Simulation summary

According to HSE06 on r2SCAN geometries, a Ga atom (bonded to 4 O; 3.76 Å from the defect) at an O vacancy (charge 0; the missing O was bonded to 3 In and 1 Ga; nearest metals Ga at 1.5 Å, In at 2.0 Å, In at 2.4 Å, In at 2.5 Å and Ga at 3.5 Å) in In-Ga-O in the amorphous phase (In:Ga at. ratio 1:1) (remark: such values missed their lab check; a learned potential made the glass) has a ⁷¹Ga quadrupole coupling constant (C_Q) of 26.0 MHz.
At the r²SCAN level, layered hexagonal AlN alloyed with B and Gd (4.17% and 4.17% of the cation sublattice, respectively), flat layers imposed (zero pressure, one Al44B2Gd2N48 SQS) (remark: not checked against measurements) shows a cell parameter a of 3.285 Å and a lattice constant c of 4.276 Å.
At the rev-vdW-DF2 level, the dissociation of adsorbed CHCCHCC into adsorbed CCCHCC and H on Al/Co-terminated CoAl(110) with 14.3 preadsorbed Al atoms per nm² (cell cross-section 0.91 nm^2) (remark: this method missed its lab check on clean surfaces' barriers; the surface itself rearranges) shows a transition-state energy relative to the adsorbed reactant of 1.69 eV, a reverse barrier height, Eb,rev, from products at infinite separation on the surface of 1.44 eV and a coverage-induced shift of the transition-state energy from its clean-surface value, both relative to the gas phase of 1.98 eV.
At the LAK on r2SCAN geometries level, an O atom (bonded to 3 Ga; 2.43 Å from the defect) at an O vacancy holding two H (charge 0; as two H on metals; the missing O was bonded to 3 Ga; nearest metals Ga at 1.7 Å, Ga at 1.9 Å, Ga at 2.3 Å, Ga at 3.3 Å and Ga at 3.4 Å) in amorphous Ga-Zn oxide (Ga:Zn = 5:1) (remark: such values missed their lab check; a learned potential made the glass) shows an oxygen-17 quadrupolar coupling C_Q of 5.90 MHz.